Relaxed structures from a DFT study of a Ga vacancy near the interface of SiO2 on GaN(1-100)

They can include metastable forms and reference structures, such as a clean host or a free molecule. Learned potentials proposed many of the starting structures, and made any amorphous part.

A periodic cell (Ga159H8N160O140Si70, charge -2, net moment 1 μB), relaxed in HSE06:
537
Lattice="12.7344 10.3688 0 -12.7344 10.3688 0 -0.7418 0.9081 25.2844" pbc="T T T"
N -1.836 4.695 0.424
N -1.844 15.072 0.391
Ga -1.827 2.72 0.607
N 4.575 4.836 0.629
Ga 1.394 8.041 0.616
N -1.882 9.877 0.649
N 10.855 9.889 0.647
N -11.263 10.037 0.602
N 1.466 10.025 0.607
Ga -1.826 13.101 0.596
N 1.432 15.123 0.589
N 4.587 15.202 0.635
Ga 1.401 18.406 0.601
Ga 1.414 2.79 0.701
N -5.014 4.601 0.703
N 1.397 4.741 0.681
Ga -1.8 7.932 0.665
Ga -4.99 8.016 0.71
Ga 7.735 8.004 0.695
Ga 1.391 13.179 0.693
N -5.044 14.979 0.653
Ga -1.801 18.291 0.652
Ga -8.178 8.05 0.816
Ga 4.552 8.047 0.816
N -8.104 10.008 0.838
N 4.619 10.006 0.835
Ga -8.123 13.248 0.817
Ga 4.586 13.244 0.816
N -5.032 9.979 0.913
N 7.695 9.982 0.909
Ga -4.978 13.084 0.959
Ga 7.732 13.055 0.951
Ga -0.209 0.228 1.5
Ga -0.248 5.417 1.483
Ga -0.217 10.616 1.504
Ga -0.224 15.769 1.47
N -0.219 2.181 1.578
Ga -3.393 5.355 1.555
Ga 2.975 5.472 1.602
N -3.387 7.3 1.636
N -0.183 7.366 1.595
N -0.226 12.543 1.563
Ga -3.39 15.713 1.575
Ga 2.952 15.83 1.602
N -3.396 17.684 1.605
N -0.174 17.75 1.56
Ga -6.562 5.418 1.663
Ga 6.19 5.407 1.668
N -6.568 7.361 1.693
N 2.918 7.414 1.679
N 6.157 7.36 1.691
Ga -9.739 10.646 1.7
Ga -3.38 10.59 1.734
Ga 9.348 10.565 1.729
Ga 2.981 10.655 1.701
N -3.316 12.512 1.726
N 9.406 12.515 1.73
N -9.744 12.598 1.691
N 2.978 12.601 1.69
N 2.926 17.785 1.671
Ga -6.575 10.643 1.847
Ga 6.144 10.627 1.844
N -6.609 12.577 1.842
N 6.113 12.568 1.838
N -0.051 15.117 3.212
N -3.552 15.107 3.318
Ga -0.222 2.807 3.422
N -3.38 4.759 3.424
N -0.233 4.772 3.356
N 2.956 4.804 3.44
Ga 9.313 7.92 3.443
Ga -0.205 8.009 3.43
N -0.209 9.963 3.377
Ga -0.237 13.269 3.412
N 3.013 15.184 3.442
Ga -0.155 18.341 3.392
N -0.193 20.334 3.372
Ga -3.36 2.805 3.527
Ga 2.975 2.849 3.511
Ga -9.782 8.009 3.506
Ga -6.566 7.997 3.53
Ga -3.377 7.972 3.473
Ga 2.935 8.023 3.507
Ga 6.151 7.983 3.532
N -3.376 9.92 3.53
N 9.345 9.913 3.526
N -9.759 9.974 3.504
N 2.961 9.976 3.503
Ga 2.949 13.237 3.51
Ga -3.337 13.268 3.523
N -6.624 15.173 3.507
N 6.172 15.162 3.5
N -6.577 9.943 3.615
N 6.143 9.94 3.615
Ga -6.563 13.232 3.618
Ga 6.147 13.213 3.613
Ga -1.787 5.41 4.35
Ga 1.347 5.422 4.342
Ga 1.303 15.773 4.314
N -1.771 2.159 4.415
N 1.36 2.197 4.383
Ga -4.956 5.414 4.394
Ga 4.537 5.437 4.406
N -8.179 7.385 4.43
N -4.963 7.356 4.425
N -1.775 7.355 4.393
N 1.351 7.371 4.418
N 4.527 7.385 4.433
N 7.747 7.361 4.43
Ga -11.375 10.605 4.372
Ga -1.769 10.624 4.381
Ga 1.344 10.628 4.371
Ga 10.965 10.557 4.383
N -1.766 12.556 4.412
N 1.357 12.564 4.386
Ga -4.929 15.765 4.377
Ga 4.557 15.805 4.402
N 1.373 17.745 4.416
N -1.77 17.998 4.394
Ga -8.185 10.614 4.459
Ga -4.952 10.606 4.456
Ga 4.533 10.614 4.459
Ga 7.768 10.58 4.455
N -4.953 12.544 4.456
N 7.776 12.544 4.451
N -8.192 12.566 4.461
N 4.536 12.567 4.46
Ga -1.792 2.814 6.236
Ga 1.365 2.827 6.218
N -4.967 4.777 6.238
N -1.796 4.772 6.204
N 1.36 4.784 6.198
N 4.548 4.793 6.25
Ga -1.778 8.01 6.23
Ga 1.367 8.015 6.25
N -11.363 9.969 6.217
N -1.782 9.954 6.222
N 1.367 9.963 6.215
N 10.952 9.957 6.241
Ga 1.352 13.208 6.21
Ga -1.79 13.27 6.221
N -4.985 15.153 6.243
N 1.373 15.16 6.194
N 4.568 15.162 6.246
Ga 1.371 18.373 6.246
Ga -8.184 8.013 6.267
Ga -4.971 8.006 6.258
Ga 4.542 8.014 6.269
Ga 7.759 7.996 6.258
N -4.972 9.95 6.28
N -8.184 9.964 6.278
N 4.542 9.965 6.279
N 7.756 9.956 6.283
Ga -8.177 13.208 6.273
Ga -4.956 13.202 6.266
Ga 4.548 13.208 6.271
Ga 7.767 13.191 6.271
Ga -1.777 18.348 6.291
N -1.8 15.127 6.382
Ga -0.218 5.42 7.146
Ga 2.948 5.428 7.14
Ga -0.21 10.613 7.149
N -9.784 12.56 7.149
N 2.952 12.562 7.149
Ga -6.565 15.789 7.147
Ga -3.356 15.768 7.144
Ga -0.241 15.773 7.133
Ga 2.943 15.794 7.128
N -0.212 2.184 7.16
Ga -3.374 5.413 7.152
N -6.58 7.372 7.171
N -3.365 7.363 7.159
N -0.201 7.369 7.206
N 2.947 7.38 7.207
N 6.141 7.376 7.173
Ga -9.783 10.604 7.159
Ga -6.576 10.607 7.157
Ga -3.366 10.612 7.15
Ga 2.94 10.611 7.157
Ga 6.147 10.601 7.159
Ga 9.361 10.593 7.16
N -3.382 12.547 7.186
N -0.209 12.547 7.157
N -6.574 12.562 7.169
N 6.163 12.56 7.167
N 9.357 12.553 7.186
Ga 6.168 15.79 7.15
N -3.382 17.742 7.175
N -0.182 17.747 7.221
N 2.959 17.752 7.204
Ga -0.202 20.963 7.159
Ga -0.223 2.829 8.979
N -3.378 4.778 9
N -0.222 4.787 8.995
N 2.948 4.791 8.978
Ga -6.587 8.014 9.001
Ga -3.361 8.015 8.982
Ga 6.139 8.012 9.004
N -9.776 9.968 8.993
N -6.587 9.963 8.985
N -3.379 9.965 8.99
N -0.206 9.959 8.99
N 2.953 9.968 8.992
N 6.142 9.964 8.988
N 9.351 9.968 8.999
Ga -9.774 13.202 8.965
Ga -6.566 13.209 8.988
Ga -3.389 13.215 9.003
Ga -0.224 13.218 8.962
Ga 2.956 13.206 8.962
Ga 6.165 13.205 8.989
Ga 9.344 13.196 9.018
N -6.575 15.163 9.001
N -3.409 15.157 9.04
N -0.193 15.166 9.033
N 2.963 15.164 8.975
N 6.176 15.158 8.996
Ga -3.371 18.373 8.993
N -0.202 20.33 8.999
Ga -0.183 8.016 9.05
Ga 2.952 8.024 9.055
Ga -0.175 18.374 9.06
Ga 2.96 18.389 9.052
N -1.8 2.196 9.942
N 1.37 2.175 9.864
Ga -4.963 5.403 9.931
Ga -1.804 5.409 9.948
Ga 4.553 5.438 9.874
Ga 1.367 5.452 9.907
N -4.966 7.355 9.861
N 7.753 7.361 9.872
Ga -11.353 10.577 9.934
Ga -8.18 10.592 9.901
Ga -4.992 10.626 9.865
Ga -1.787 10.615 9.898
Ga 1.374 10.585 9.927
Ga 4.547 10.593 9.902
Ga 7.735 10.619 9.872
Ga 10.946 10.602 9.906
N 1.369 12.546 9.863
N -8.17 12.553 9.868
N -1.799 12.57 9.937
N 4.566 12.553 9.867
Ga -4.976 15.773 9.945
Ga -1.804 15.77 9.936
Ga 1.38 15.82 9.917
Ga 4.561 15.806 9.87
N -8.179 7.389 9.981
N -1.781 7.362 9.952
N 4.543 7.39 9.984
N -4.995 12.578 9.953
N 7.741 12.577 9.952
N -1.781 17.734 9.955
N 1.397 7.396 10.082
N 1.412 17.77 10.09
Ga 1.377 2.87 11.635
Ga -4.96 8.036 11.639
Ga 7.768 8.035 11.647
Ga 1.377 13.243 11.632
N 1.358 4.833 11.721
N 4.556 4.804 11.683
N -8.201 9.958 11.726
N -5.012 9.979 11.669
N -1.785 9.954 11.72
N 4.53 9.959 11.727
N 7.719 9.981 11.676
N 10.948 9.952 11.727
Ga -8.182 13.216 11.66
Ga 4.553 13.215 11.659
N 1.374 15.205 11.735
N 4.566 15.172 11.679
Ga -1.794 2.846 11.772
N -4.944 4.775 11.798
N -1.829 4.794 11.806
Ga -8.155 8.023 11.838
Ga -1.777 8.008 11.765
Ga 4.573 8.024 11.841
N -11.348 9.933 11.762
N 1.384 9.932 11.757
Ga -5.019 13.204 11.804
Ga -1.793 13.221 11.764
Ga 7.715 13.201 11.807
N -4.958 15.146 11.817
N -1.828 15.168 11.812
Ga -1.779 18.37 11.768
Ga 1.407 8.014 12.005
Ga 1.413 18.38 12.007
N -9.785 12.597 12.518
N 2.951 12.598 12.518
N -0.164 2.146 12.612
N -6.48 7.332 12.608
N 6.245 7.335 12.616
N -3.412 7.422 12.647
Ga -3.408 10.585 12.581
Ga 9.325 10.58 12.587
N -3.395 12.516 12.635
N -0.163 12.519 12.613
N 9.338 12.514 12.638
Ga 6.15 15.744 12.646
Ga -0.215 5.368 12.747
Ga 2.982 5.409 12.656
Ga -6.598 10.546 12.656
Ga -0.204 10.549 12.684
Ga 6.131 10.546 12.661
Ga -9.771 10.615 12.712
Ga 2.958 10.616 12.71
N -6.646 12.509 12.721
N 6.092 12.51 12.721
Ga -6.594 15.744 12.658
Ga -0.213 15.736 12.745
Ga 2.991 15.776 12.659
N -3.416 17.793 12.65
Ga -0.202 20.912 12.687
Ga -3.392 5.442 12.808
Ga -3.393 15.808 12.806
N -0.244 7.323 12.907
N -0.241 17.694 12.907
N 3.101 7.368 13.107
N 3.109 17.737 13.105
H -3.366 12.788 13.616
H 9.366 12.786 13.62
Si 0.038 2.761 14.238
O 2.879 4.443 14.157
Si -6.357 7.968 14.248
Si -3.516 8.185 14.246
O -6.636 9.537 14.181
O 6.094 9.54 14.187
O -3.569 9.777 14.18
O 9.162 9.776 14.187
H -9.847 10.288 14.196
H 2.88 10.285 14.194
Si 0.043 13.135 14.238
Si -9.842 13.227 14.158
Si 2.9 13.228 14.158
O -6.767 14.774 14.187
O 2.906 14.812 14.163
O 5.99 14.775 14.178
O -0.188 4.339 14.251
Si 6.372 7.971 14.254
O -0.231 9.617 14.261
Si -6.985 13.203 14.321
Si 5.756 13.207 14.321
O -0.178 14.714 14.254
Si -3.518 18.552 14.25
O -0.229 19.986 14.267
Si -0.588 8.081 14.505
Si -0.587 18.448 14.505
O -3.282 5.047 14.593
O -3.279 15.424 14.594
O 1.506 2.299 14.78
O -8.466 12.716 14.819
O 1.512 12.673 14.781
O 4.277 12.714 14.815
O -7.517 7.083 14.946
Si 3.635 7.485 14.879
O -4.902 7.609 14.887
O 7.828 7.611 14.891
O -2.13 7.76 14.935
Si 3.641 17.851 14.873
O -2.13 18.131 14.936
O 5.212 7.087 14.952
O -1.083 1.931 15.052
O -1.076 12.309 15.058
O -6.064 12.525 15.428
O 6.67 12.535 15.436
O -9.044 8.915 15.675
O 3.684 8.917 15.682
O 2.851 6.453 15.839
O 0.157 7.395 15.756
O 2.854 16.822 15.834
O 0.16 17.761 15.754
Si -3.38 4.723 16.161
Si -3.382 15.098 16.159
O -4.84 4.155 16.522
O -4.84 14.516 16.508
Si -1.374 2.304 16.59
O -2.359 3.548 16.59
Si -1.368 12.688 16.594
O -2.355 13.93 16.596
Si -5.476 13.086 16.815
Si 7.258 13.092 16.825
O -4.499 11.871 17.156
O 8.235 11.874 17.156
O 0.022 2.724 17.265
O -3.118 5.879 17.258
Si -8.834 9.16 17.277
Si 3.896 9.165 17.284
O 0.026 13.111 17.275
O -3.139 16.258 17.255
Si 0.096 7.595 17.372
O -1.965 11.425 17.398
O 10.764 11.413 17.399
Si 0.095 17.96 17.37
Si 2.784 6.42 17.468
Si 2.786 16.787 17.462
O 0.402 9.168 17.582
O -9.937 10.29 17.641
O 2.796 10.297 17.649
O 0.399 19.534 17.583
O 1.244 6.593 17.924
O 1.247 16.962 17.921
O -9.099 7.706 17.954
O 3.627 7.711 17.96
O -7.447 9.627 17.992
O 5.281 9.629 18.006
O -6.466 13.344 18.045
O 3.414 5.103 18.15
O 6.277 13.342 18.066
O 3.411 15.467 18.143
O -1.25 7.296 18.189
Si -3.372 11.467 18.194
Si 9.358 11.47 18.198
O -1.252 17.657 18.181
Si -11.288 9.986 18.48
Si 1.443 9.994 18.484
Si -2.614 6.553 18.629
Si -2.621 16.924 18.625
Si 0.436 2.505 18.808
O -3.696 10.04 18.791
O 9.022 10.053 18.808
Si 0.432 12.883 18.818
O 1.649 3.466 19.102
O -3.793 7.532 19.131
O -11.911 11.336 19.058
O 0.816 11.344 19.057
O 1.648 13.838 19.128
O -3.788 17.913 19.134
Si 3.099 4.042 19.341
O -3.312 12.617 19.328
O 9.427 12.632 19.321
Si 3.099 14.417 19.346
O -8.585 13.2 19.394
O 4.153 13.21 19.408
Si -7 12.949 19.506
Si 5.735 12.947 19.524
Si -7.1 9.866 19.585
Si 5.625 9.861 19.602
O 1.843 9.018 19.678
O 1.855 19.371 19.667
O -0.771 2.941 19.764
Si -4.174 8.922 19.834
Si 8.556 8.926 19.845
O -6.687 11.407 19.807
O 6.032 11.403 19.83
O -0.779 13.311 19.772
O -2.298 5.627 19.942
O -2.307 15.989 19.929
O -5.788 9.006 20.032
O 6.94 9.004 20.046
Si -2.13 2.407 20.427
Si -2.138 12.775 20.435
O -8.417 9.595 20.506
O 4.31 9.579 20.523
O -6.334 13.8 20.712
O 6.406 13.796 20.734
O 3.101 4.703 20.802
Si -9.805 8.802 20.837
Si 2.917 8.788 20.843
O 3.113 15.095 20.799
O 3.322 7.25 20.91
O 10.889 11.291 20.949
O 3.351 17.639 20.936
O -1.844 11.293 20.965
O -4.576 15.709 21.134
O -4.563 5.335 21.157
O 5.463 5.814 21.204
O -3.306 9.114 21.2
O 9.426 9.12 21.21
O 5.483 16.185 21.224
Si -2.963 5.095 21.332
Si -2.977 15.469 21.323
O -2.632 3.514 21.479
Si 3.872 5.897 21.532
O -2.649 13.886 21.476
Si -6.046 15.164 21.528
Si 6.7 15.16 21.548
Si 3.889 16.276 21.54
O -0.676 9 21.778
Si -2.021 9.922 21.8
O -0.668 19.385 21.769
Si -2.019 20.297 21.797
O -10.669 9.194 22.127
O 2.056 9.158 22.143
O -2.38 5.769 22.715
O -2.392 16.151 22.695
Si 0.58 9.298 22.801
Si 0.589 19.69 22.786
O 3.465 5.804 23.103
O -12.412 10.904 23.113
O 0.317 10.88 23.125
O -6.041 15.037 23.141
O 3.491 16.168 23.111
O 6.713 15.04 23.165
O -2.219 10.42 23.311
O 10.528 10.448 23.303
O -4.527 11.044 23.836
O 8.211 11.042 23.836
O -4.457 6.586 23.947
O -7.303 11.075 23.9
O 5.427 11.075 23.896
O -10.099 11.261 23.858
O 2.632 11.255 23.852
O -4.477 16.963 23.903
Si -2.853 6.457 24.119
O -7.095 6.802 24.125
O 5.618 6.814 24.078
Si -2.874 16.832 24.107
O 0.567 18.825 24.137
O 0.549 8.434 24.156
Si -5.847 16.218 24.231
Si -5.827 5.841 24.262
Si -2.993 11.4 24.3
Si 9.742 11.406 24.3
Si -11.629 11.666 24.274
Si 1.1 11.657 24.278
O -2.652 2.602 24.371
O 0.797 2.859 24.376
Si 4.039 6.619 24.37
O -2.297 7.916 24.383
O -2.645 12.957 24.363
O 0.803 13.216 24.376
Si 4.05 16.984 24.383
O -2.325 18.303 24.353
O -9.233 8.098 24.524
O 3.477 8.096 24.53
H -5.683 8.716 24.481
H 7.001 8.731 24.462
Si -8.698 11.67 24.518
Si 4.029 11.666 24.516
Si -5.872 11.543 24.563
Si 6.859 11.534 24.558
O -8.665 13.262 24.557
O 4.077 13.258 24.558
O -5.794 13.112 24.68
O 6.953 13.106 24.668
H 0.766 16.34 24.904
H 0.687 5.983 25
